DFT results

| Compound | Space group | System | Method | Result |
|---|---|---|---|---|
| lanthanum orthoniobate | #141 | - | r²SCAN | κl,avg (300 K) 5.791 W/m-K; lattice thermal conductivity perpendicular to the c axis at 300 K 5.178 W/m-K; c-axis lattice thermal conductivity at 300 K 7.018 W/m-K; orientation-averaged phonon thermal conductivity at 300 K for isotopically pure material 5.794 W/m-K |
| Ni2TeY2 | #187 | ε_biax = -1% in the (0001) plane | SevenNet-0 (machine-learned potential) | cell volume per atom 22.2 A^3/atom |
| Al3AsGa2P4 | #44 | pressurized to 2 GPa | PBEsol | cell volume per atom 20.3 A^3/atom |
| Al9TiY2 | #164 | - | MS-B86bl | density of electronic states g(E) within roughly 0.4 eV on either side of the Fermi level 0.331 states/eV per atom; enthalpy of mixing ΔH_mix from the Pm-3m end members YAl3 and TiAl3 19.85 meV/atom |